## amorphous In-Ga-Zn oxide (In:Ga:Zn = 3:2:1), O atom (bonded to 1 In, 1 Ga and 1 Zn; 3.52 Å from the defect) at an O vacancy (charge +2; the missing O was bonded to 1 In, 2 Ga and 1 Zn; nearest metals In at 2.3 Å, Zn at 2.4 Å, Ga at 2.6 Å, Ga at 2.7 Å and Ga at 3.1 Å)
HSE06 on r2SCAN geometries results
remark: such values missed their lab check; a learned potential made the glass
electric quadrupole coupling constant C_Q of the O-17 nucleus: 5.81 MHz

## amorphous Ga2O3, O atom (bonded to 3 Ga; 2.91 Å from the defect) at an O vacancy (charge 0; the missing O was bonded to 3 Ga; nearest metals Ga at 1.6 Å, Ga at 1.7 Å, Ga at 1.8 Å, Ga at 3.2 Å and Ga at 3.4 Å)
LAK on r2SCAN geometries results
remark: such values missed their lab check; a learned potential made the glass
electric quadrupole coupling constant C_Q of the O-17 nucleus: 5.29 MHz

## amorphous In-Ga-Zn-O (In:Ga:Zn = 2:1:2), O atom (bonded to 1 Ga and 3 Zn at 1.91 to 2.08 Å), quenched structure 7, no defects
r2SCAN with semicore states results
remark: such values missed their lab check; a learned potential made the glass
electric quadrupole coupling constant C_Q of the O-17 nucleus: -2.49 MHz

## a-InGaO (In:Ga = 2:1), O atom (bonded to 2 In and 2 Ga; to 1 In and 2 Ga without the defect; 3.30 Å from the defect) at an O vacancy with one H 2.8 Å away (charge -1; as H on metal; the missing O was bonded to 2 In and 2 Ga; the metals nearest to the vacant site are In at 1.8 Å, Ga at 1.9 Å, In at 2.2 Å, Ga at 2.5 Å and Ga at 3.6 Å)
DFT-r2SCAN results
remark: such values missed their lab check; a learned potential made the glass; metals trap two of the electrons, and in HSE06 such forms are almost never as stable as charge +1; includes a lasting rearrangement of the glass
electric quadrupole coupling constant C_Q of the O-17 nucleus: 1.91 MHz
asymmetry parameter of the nuclear quadrupole interaction: 0.61

## amorphous In-Ga-Zn-O (In:Ga:Zn = 1:3:6), O atom (bonded to 1 Ga and 2 Zn; 3.12 Å from the defect) (the higher in coupling of 2 such) at interstitial H (charge -1; as H on metal; nearest metals Zn at 1.7 Å, Zn at 1.7 Å, Zn at 3.1 Å, Zn at 3.1 Å and Zn at 3.3 Å)
HSE06 on r2SCAN geometries results
remark: such values missed their lab check; a learned potential made the glass; usually not the lowest form at this charge
electric quadrupole coupling constant C_Q of the O-17 nucleus: 5.12 MHz

## a-InZnO (In:Zn = 1:2), O atom (bonded to 1 In and 3 Zn; 3.54 Å from the defect) at an O vacancy (charge +2; the missing O was bonded to 4 Zn; nearest metals Zn at 2.0 Å, Zn at 2.1 Å, Zn at 2.3 Å, Zn at 2.5 Å and Zn at 3.5 Å)
LAK on r2SCAN geometries results
remark: such values missed their lab check; a learned potential made the glass; includes a lasting rearrangement of the glass
electric quadrupole coupling constant C_Q of the O-17 nucleus: -1.52 MHz

## amorphous In-Ga-Zn-O (In:Ga:Zn = 5:1:3), O atom (bonded to 1 In and 2 Zn; 2.78 Å from the defect) at two interstitial H from a split H2 (charge 0; as one H on metal and a hydroxyl; the metals nearest to either H are Zn at 1.7 Å, Zn at 2.0 Å, In at 2.5 Å, In at 2.6 Å and In at 2.6 Å)
LAK on r2SCAN geometries results
remark: such values missed their lab check; a learned potential made the glass
electric quadrupole coupling constant C_Q of the O-17 nucleus: 3.21 MHz

## amorphous In-Ga-Zn-O (In:Ga:Zn = 1:4:1), O atom (bonded to 2 Ga and 1 Zn; 3.93 Å from the defect) at interstitial H (charge +1; as a hydroxyl; nearest metals Ga at 2.2 Å, Zn at 2.4 Å, Ga at 2.7 Å, In at 2.8 Å and In at 2.9 Å)
HSE06 on r2SCAN geometries results
remark: such values missed their lab check; a learned potential made the glass
electric quadrupole coupling constant C_Q of the O-17 nucleus: 5.24 MHz

## amorphous In-Ga oxide (In:Ga = 1:1), O atom (bonded to 1 In and 2 Ga; 2.80 Å from the defect) at an O vacancy with one H 4.3 Å away (charge -1; as H on metal; the missing O was bonded to 1 In and 2 Ga; the metals nearest to the vacant site are Ga at 1.6 Å, Ga at 1.7 Å, In at 1.8 Å, Ga at 2.7 Å and Ga at 4.2 Å)
LAK on r2SCAN geometries results
remark: such values missed their lab check; a learned potential made the glass; metals trap two of the electrons, and in HSE06 such forms are almost never as stable as charge +1
electric quadrupole coupling constant C_Q of the O-17 nucleus: 4.57 MHz

## a-GaZnO (Ga:Zn = 2:1), O atom (bonded to 3 Ga; 3.87 Å from the defect) at interstitial H (charge +1; as a hydroxyl; nearest metals Ga at 2.4 Å, Zn at 2.5 Å, Zn at 2.6 Å, Ga at 2.8 Å and Ga at 3.1 Å)
LAK on r2SCAN geometries results
remark: such values missed their lab check; a learned potential made the glass
electric quadrupole coupling constant C_Q of the O-17 nucleus: 5.90 MHz

## amorphous In-Ga-Zn-O (In:Ga:Zn = 3:1:1), O atom (bonded to 1 In, 1 Ga and 2 Zn; 2.77 Å from the defect) at an O vacancy with one H 3.9 Å away (charge -1; as H on metal; the missing O was bonded to 2 In and 1 Zn; the metals nearest to the vacant site are Ga at 1.1 Å, Zn at 1.8 Å, Zn at 2.0 Å, In at 3.3 Å and Zn at 3.4 Å)
HSE06 on r2SCAN geometries results
remark: such values missed their lab check; a learned potential made the glass; it may ionize in a larger cell; metals trap two of the electrons, and in HSE06 such forms are almost never as stable as charge +1
electric quadrupole coupling constant C_Q of the O-17 nucleus: 3.40 MHz

## amorphous Ga-Zn oxide (Ga:Zn = 1:2), O atom (bonded to 1 Ga and 2 Zn at 1.83 to 1.94 Å), defect-free, quenched sample 3
r2SCAN with semicore states results
remark: such values missed their lab check; a learned potential made the glass
electric quadrupole coupling constant C_Q of the O-17 nucleus: 4.30 MHz

## amorphous Ga-Zn oxide (Ga:Zn = 1:1), O atom (bonded to 1 Ga and 3 Zn at 1.86 to 2.04 Å), defect-free, quenched sample 8
r2SCAN with semicore states results
remark: such values missed their lab check; a learned potential made the glass
electric quadrupole coupling constant C_Q of the O-17 nucleus: -2.88 MHz

## a-InGaO (In:Ga = 1:5), O atom (bonded to 1 In and 2 Ga; to 2 In and 2 Ga without the defect; 2.70 Å from the defect) at interstitial H (charge -1; as H on metal; nearest metals In at 1.8 Å, In at 2.0 Å, Ga at 2.8 Å, Ga at 2.8 Å and In at 3.2 Å)
HSE06 on r2SCAN geometries results
remark: such values missed their lab check; a learned potential made the glass; usually not the lowest form at this charge; includes a lasting rearrangement of the glass
electric quadrupole coupling constant C_Q of the O-17 nucleus: 3.74 MHz

## a-InZnO (In:Zn = 5:1), O atom (bonded to 4 In; 3.91 Å from the defect) at interstitial H (charge -1; as a hydroxyl; nearest metals Zn at 2.5 Å, Zn at 2.6 Å, In at 2.7 Å, In at 2.7 Å and In at 2.8 Å)
LAK on r2SCAN geometries results
remark: such values missed their lab check; a learned potential made the glass; it may ionize in a larger cell; metals trap two of the electrons, and in HSE06 such forms are almost never as stable as charge +1
electric quadrupole coupling constant C_Q of the O-17 nucleus: 2.28 MHz

## amorphous In-Ga-Zn-O (In:Ga:Zn = 5:1:6), O atom (bonded to 3 In and 1 Zn; 2.93 Å from the defect) at an O vacancy holding two H (charge 0; as one H on metal and a hydroxyl; the missing O was bonded to 2 In and 1 Ga; nearest metals Ga at 1.9 Å, In at 2.3 Å, In at 2.5 Å, Zn at 3.2 Å and Zn at 3.8 Å)
HSE06 on r2SCAN geometries results
remark: such values missed their lab check; a learned potential made the glass; it may ionize in a larger cell
electric quadrupole coupling constant C_Q of the O-17 nucleus: 3.84 MHz

## a-GaZnO (Ga:Zn = 5:1), O atom (bonded to 3 Ga; 3.04 Å from the defect) at interstitial H (charge -1; as H on metal; nearest metals Zn at 1.7 Å, Ga at 1.7 Å, Ga at 2.6 Å, Ga at 2.6 Å and Ga at 3.3 Å)
HSE06 on r2SCAN geometries results
remark: such values missed their lab check; a learned potential made the glass; usually not the lowest form at this charge
electric quadrupole coupling constant C_Q of the O-17 nucleus: 6.20 MHz

## amorphous In-Ga-Zn-O (In:Ga:Zn = 4:1:1), O atom (bonded to 1 In, 1 Ga and 1 Zn; 2.86 Å from the defect) at interstitial H (charge -1; as H on metal; nearest metals Ga at 1.6 Å, Zn at 1.8 Å, In at 2.5 Å, Zn at 2.7 Å and Ga at 3.1 Å)
LAK on r2SCAN geometries results
remark: such values missed their lab check; a learned potential made the glass; usually not the lowest form at this charge; includes a lasting rearrangement of the glass
electric quadrupole coupling constant C_Q of the O-17 nucleus: 3.71 MHz

## amorphous In-Ga-Zn-O (In:Ga:Zn = 2:3:1), O atom (bonded to 1 In, 1 Ga and 2 Zn at 1.87 to 2.19 Å), quenched structure 3, no defects
LAK on r2SCAN geometries results
remark: such values missed their lab check; a learned potential made the glass
electric quadrupole coupling constant C_Q of the O-17 nucleus: 2.23 MHz

## amorphous In-Ga-Zn-O (In:Ga:Zn = 2:1:3), O atom (bonded to 1 In and 3 Zn; 3.05 Å from the defect) at an O vacancy holding one H (charge -1; as H on metal; the missing O was bonded to 1 In and 3 Zn; nearest metals Zn at 2.0 Å, Zn at 2.2 Å, In at 2.2 Å, Zn at 2.4 Å and Zn at 3.2 Å)
LAK on r2SCAN geometries results
remark: such values missed their lab check; a learned potential made the glass; it may ionize in a larger cell; metals trap two of the electrons, and in HSE06 such forms are almost never as stable as charge +1
electric quadrupole coupling constant C_Q of the O-17 nucleus: 2.27 MHz

## amorphous-phase In2O3, O atom (bonded to 3 In; 2.21 Å from the defect) at an O vacancy holding two H (charge +2; as one H on metal and a hydroxyl; the missing O was bonded to 3 In; nearest metals In at 2.2 Å, In at 2.3 Å, In at 2.4 Å, In at 3.2 Å and In at 3.2 Å)
DFT-r2SCAN results
remark: such values missed their lab check; a learned potential made the glass
electric quadrupole coupling constant C_Q of the O-17 nucleus: 5.18 MHz
asymmetry parameter of the nuclear quadrupole interaction: 0.70

## amorphous In-Ga-Zn oxide (In:Ga:Zn = 1:2:1), O atom (bonded to 3 Ga; to 3 Ga and 1 Zn without the defect; 3.85 Å from the defect) at an O vacancy with one H 3.3 Å away (charge -1; as H on metal; the missing O was bonded to 2 Ga and 1 Zn; the metals nearest to the vacant site are In at 1.5 Å, Ga at 1.8 Å, Zn at 2.1 Å, In at 3.2 Å and Ga at 3.3 Å)
HSE06 on r2SCAN geometries results
remark: such values missed their lab check; a learned potential made the glass; metals trap two of the electrons, and in HSE06 such forms are almost never as stable as charge +1
electric quadrupole coupling constant C_Q of the O-17 nucleus: 4.06 MHz

## amorphous In-Ga-Zn oxide (In:Ga:Zn = 1:3:2), O atom (bonded to 2 Ga and 1 Zn; 3.11 Å from the defect) at an O vacancy with one H 3.9 Å away (charge -1; as H on metal; the missing O was bonded to 1 Ga and 3 Zn; the metals nearest to the vacant site are Ga at 1.6 Å, Zn at 1.6 Å, Ga at 2.0 Å, Ga at 3.2 Å and Ga at 3.3 Å)
HSE06 on r2SCAN geometries results
remark: such values missed their lab check; a learned potential made the glass; it may ionize in a larger cell; metals trap two of the electrons, and in HSE06 such forms are almost never as stable as charge +1
electric quadrupole coupling constant C_Q of the O-17 nucleus: -3.65 MHz

## amorphous In-Ga-Zn-O (In:Ga:Zn = 2:1:1), O atom (bonded to 3 In and 1 Ga; 2.65 Å from the defect) at an O vacancy holding two H (charge +2; as one H on metal and a hydroxyl; the missing O was bonded to 1 In, 2 Ga and 1 Zn; nearest metals Ga at 1.7 Å, Zn at 2.0 Å, In at 2.2 Å, Ga at 2.9 Å and In at 3.8 Å)
DFT-r2SCAN results
remark: such values missed their lab check; a learned potential made the glass
electric quadrupole coupling constant C_Q of the O-17 nucleus: 1.76 MHz
asymmetry parameter of the nuclear quadrupole interaction: 0.89